Simulation summary

[PET-MAD, by classical dynamics] La₂PaPO₄ [R3̄m], element: O, temperature: 1200, vacancies: 2: log₁₀ O-ion conductivity (or upper bound) at 1200 K with 2% O vacancies from MD with a universal interatomic potential = -0.31 S/cm, Arrhenius barrier E_act for O diffusion at a vacancy fraction of 2% on O sites, by MD with a universal ML force field = 0.45 eV